## clean RuAl(110), surface Ru atom (bonded to 6 Al and 4 Ru, and to 2 C of the adsorbate; 0.1 Å above the adsorbate-free surface's top heavy atom) beside intact adsorbed acetylacetone (enol), coverage 1.00 per nm²
r2SCAN ΔSCF on r2SCAN+rVV10 geometries results
remark: its lab check passed, but had no case like this
ΔBE(Ru 3d5/2) vs. the substrate peak: 0.22 eV
initial-state contribution to the substrate-referenced ruthenium 3d5/2 binding-energy shift: 0.19 eV
Ru 3d5/2 XPS shift due to final-state effects, measured from the substrate's own peak: 0.03 eV